r2SCAN-L predicts that orthorhombic yttrium tantalum nitride YTa₂N₄ [Cmcm] has a density of states within about 0.4 eV of the Fermi level of 0.161 states/eV per atom.
GGA-PBEsol gives the hexagonal silver telluride Ag₃Te(101̄1) surface [P6₃/mmc] (10.6 Å thin film) a calculated band gap of 0.00 eV.
MS2 predicts that a neutral missing Nb atom (site 2 of 2) in body-centered tetragonal NbO₂ [I4₁/a] (supercell of 48 atoms, under niobium-rich conditions) (remark: doubtful: it includes the strain energy of another functional's geometry) has a formation energy of 3.31 eV.
r²SCAN predicts that neutral Mo on the Se site (site 7 of 8) in triclinic tantalum tungsten molybdenum selenide Ta₂WMoSe₈ [P1] (vs. pure elements, 24 atoms/cell) (remark: doubtful: it includes the strain energy of another functional's geometry) has a formation energy of 3.96 eV.
PET-OMat-S (machine-learned potential) gives substitutional N on the S site (site 4 of 5) in monoclinic Sn₂Mo₂S₇Te [Cm] (1 of 28 replaced) a substitution energy of 1.18 eV.
r2SCAN+SOC predicts that Hf2AgCu [P4mm] has a density of states within about 0.4 eV of the Fermi level of 0.494 states/eV per atom.
r²SCAN predicts that the (100) surface of Rb5Cl4I [C2/m] (13.7 Å film) has a surface energy of 0.25 J/m2.
r²SCAN predicts that tetragonal TiAuAl intermetallic [I4mm] has a density of states within about 0.4 eV of the Fermi level of 0.552 states/eV per atom.